Computed values

Task: estimate the r2SCAN result for the Cu_Mo–Cl_Mo defect pair in Mo (Im$\bar{3}$m) (108-site supercell) (remark: not checked against measurements; only an order of magnitude, with no vibrational entropy).
Answer: common logarithm of the equilibrium pair formation constant at 100 °C (pairs over the product of unbound solutes, each normalised per host atom, at infinite dilution) 5.6 and common logarithm of the equilibrium pair formation constant at 400 °C (pairs over the product of unbound solutes, each normalised per host atom, at infinite dilution) 3.3

Q: What does PBEsol on rescaled r2SCAN geometries give for the substitutional-interstitial Ti-C pair (Ti on the Co site) in Co (Fm$\bar{3}$m) (108-site supercell) (remark: not checked against measurements; only an order of magnitude, with no vibrational entropy)?
A: The common logarithm of the equilibrium pair formation constant at 100 °C (pairs over the product of unbound solutes, each normalised per host atom, at infinite dilution) is 2.5 and the common logarithm of the equilibrium pair formation constant at 400 °C (pairs over the product of unbound solutes, each normalised per host atom, at infinite dilution) is 1.8.

Q: What does PBEsol on rescaled r2SCAN geometries give for the F-O pair (F off-centre on a vacant Ru site and interstitial O) in hexagonal elemental ruthenium (Ru) (P63/mmc, #194) (96-site supercell) (remark: not checked against measurements; may include binding to the vacancy beside F; the interaction reaches far, so further shells and periodic images may matter; only an order of magnitude, with no vibrational entropy)?
A: The common logarithm of the equilibrium pair formation constant at 100 °C (pairs over the product of unbound solutes, each normalised per host atom, at infinite dilution) is 30.2 and the common logarithm of the equilibrium pair formation constant at 400 °C (pairs over the product of unbound solutes, each normalised per host atom, at infinite dilution) is 16.6.

Task: estimate the PBEsol on rescaled r2SCAN geometries result for the substitutional W-W pair on Cu sites in Cu (Fm$\bar{3}$m) (108-site supercell) (remark: not checked against measurements; the interaction reaches far, so further shells and periodic images may matter; only an order of magnitude, with no vibrational entropy).
Answer: common logarithm of the equilibrium pair formation constant at 100 °C (pairs over the product of unbound solutes, each normalised per host atom, at infinite dilution) 14.2 and common logarithm of the equilibrium pair formation constant at 400 °C (pairs over the product of unbound solutes, each normalised per host atom, at infinite dilution) 8.2